Q: What does LDA give for Sb$_{16}$Te$_3$ in R-3m, No. 166 ((0001) in-plane biaxial strain of +1%)?
A: The near-Fermi-level density of states (DOS, window half-width ≈ 0.4 eV) is 0.214 states/eV per atom.

Q: What does r2SCAN give for Ge$_2$Si$_2$Ti$_3$V in Pmmm, No. 47?
A: The frequency of the lowest Γ-point optical mode (negative values denote imaginary frequencies) is 59.88 cm-1.

Q: What does PBEsol give for GeO$_8$Zr$_3$ in P-43m, No. 215?
A: The mass per unit volume is 6.143 g/cm3, the mean distance to the closest neighbouring atom is 1.959 Å, the lattice parameter along the a axis is 5.043 Å and the ⟨d⟩ from the Zr site to its 6 NNs is 2.167 Å.

Q: What does rev-vdW-DF2 give for SnGe3S2Se2 in Imm2?
A: The atomic volume is 23 Å^3/atom.

Task: estimate the rigid-ion Morse (force field) result for O$_6$Si$_2$Ti in C222, No. 21.
Answer: frequency of the lowest Γ-point optical mode (negative values denote imaginary frequencies) -55.29 cm-1

Q: What does Tersoff (force field) give for GeSi7 in Amm2 (+1% uniaxial strain along [001])?
A: The strain-induced change in total energy is 0.590 meV/atom and the uniaxial stress σ (positive in tension) is 0.949 GPa.

Q: What does PBEsol give for La$_2$O$_4$Zn in Cmce, No. 64 (remark: doubtful: it includes the strain energy of another functional's geometry)?
A: The formation enthalpy is -2.8 eV/atom.

Task: estimate the rigid-ion Morse (force field) result for Ba3ZrTi2O9 in Pmm2 (at 2.5 GPa) (remark: doubtful).
Answer: atomic volume 13 Å^3/atom

Task: estimate the r2SCAN result for CGe$_4$Hf$_2$Si$_3$ in R3m, No. 160.
Answer: calculated band gap E$_g$ 0.0 eV

Q: What does PBE give for ordered Hf$_{0.25}$Ti$_{0.75}$Si$_2$ in C222, No. 21 ((001) in-plane biaxial strain of +2%)?
A: The near-Fermi-level density of states (DOS, window half-width ≈ 0.4 eV) is 0.356 states/eV per atom.

Q: What does MACE-MPA-0 (machine-learned potential) give for AgMn$_3$Zn$_2$ in Cmmm, No. 65?
A: The bulk modulus B is 96 GPa.

Task: estimate the PBEsol result for Sr2AsNbO6 in P4/mmm.
Answer: formation enthalpy -2.5 eV/atom